1. amorphous InGaZnO4, O atom (neighbours Ga at 1.88 Å (which has 4 O), Zn at 2.02 Å (3 O), Zn at 2.06 Å (5 O), In at 2.34 Å (3 O); 2.62 Å from the defect) at an O vacancy (charge 0; the missing O was bonded to 1 In, 1 Ga and 1 Zn; nearest metals In at 1.6 Å, Ga at 1.6 Å, Zn at 2.7 Å, Zn at 3.1 Å and Ga at 3.4 Å), 1 eV broadening, energy scale calibrated to ZnO's measured peak: r²SCAN with half a core hole (remark: such values missed their lab check; a learned potential made the glass) onset of the O K-edge absorption (where the cross-section reaches 0.25 Mb) 532.32 eV, centroid of the O K-edge absorption (over 528 to 548 eV) 538.61 eV, peak energy of the O K-edge absorption (1st of 3 peaks) 534.6 eV, peak energy of the O K-edge absorption (2nd of 3 peaks) 536.9 eV, peak energy of the O K-edge absorption (3rd of 3 peaks) 539.5 eV